Computed values

- rhombohedral Li3Tm3ZrSe8 (R-3m): r²SCAN cell volume per atom 23.6 A^3/atom
- NiMnTe3 (R-3): r²SCAN C11 91.0 GPa, C12 34.9 GPa, C13 40.9 GPa, C33 55.4 GPa, C44 20.2 GPa, C14 -2.0 GPa
- rhombohedral Mg3Ni2 (R-3): r²SCAN real dielectric function ε_1(633 nm) -7.3, imaginary relative permittivity (2nk) at 633 nm 18
- orthorhombic GeVF4 (Pmn21): r2SCAN+U average Ge Bader charge 1.56 e, average V Bader charge 1.64 e, average F Bader charge -0.80 e
- trigonal Pt3Sb2 (P-3m1): r²SCAN Pt 5d contribution to N(E_F) in states per eV per Pt atom 0.30, Sb 5s contribution to N(E_F) in states per eV per Sb atom 0.098, Sb 5p contribution to N(E_F) in states per eV per Sb atom 0.31
- C9H14F6N3P (P-1): r2SCAN+rVV10 splitting of the top two valence bands 0.22 eV
- tetragonal BeIn2Se4 (I-42m): r2SCAN + spin-orbit coupling valence-band spin splitting Δ_v 0.00 meV, VB spin-splitting coefficient α 0.08 eV Å, conduction-band spin splitting 0.00 meV, spin-splitting coefficient α_CB 0.08 eV Å
- BaLaIr4Ge4 (P4/mmm): r²SCAN DOS at the Fermi level 0.50 per eV per atom
- orthorhombic Sr2MgTe3 (Pnma): r2SCAN+rVV10 Bader volume averaged over Sr sites 21.1 Å^3, Bader volume averaged over Mg sites 7.0 Å^3, Bader volume averaged over Te sites 51.1 Å^3
- triclinic C18H36La2O18S6 (P-1): r2SCAN+rVV10 C11 30.3 GPa, C12 14.2 GPa, C13 19.7 GPa, C22 41.5 GPa, C23 21.8 GPa, C33 71.9 GPa
- Sc6Ag5Au (Cmmm): r²SCAN interband part of Im ε(ω) at a photon energy of 3 eV 7.9, interband part of Im ε(ω) at a photon energy of 5 eV 6.1
- orthorhombic AsPO5 (P212121): r²SCAN slope of E_g versus pressure 121 meV/GPa, calculated slope of E_g versus the natural logarithm of volume -13.7 eV, bulk modulus −V(∂P/∂V) 113 GPa
- orthorhombic Sr4Y2Fe6O15 (Fmm2): r2SCAN+U EFG tensor eigenvalue V_zz for Y -5.43 ×10²¹ V/m², EFG asymmetry parameter η at the Y site 0.82
- Ba2Mn(HPO4)2(H2PO4)2 (P21/c): r2SCAN+U N_v at 300 K 7.9e+20 per cm³, E(VB) − E(VB−1) in the spin channel of the valence-band maximum 0.00 eV, magnitude of the VBM offset between spin channels 1.31 eV
- tetragonal Hf2CuBi3 (P-4m2): r²SCAN incompressibility 88 GPa
- tetragonal LaCu4In8 (I4/mmm): r²SCAN interband part of Im ε(ω) at a photon energy of 0.5 eV 101, interband part of Im ε(ω) at a photon energy of 0.75 eV 76, interband part of Im ε(ω) at a photon energy of 1 eV 74, interband part of Im ε(ω) at a photon energy of 1.25 eV 55, interband part of Im ε(ω) at a photon energy of 1.5 eV 41, interband part of Im ε(ω) at a photon energy of 2 eV 27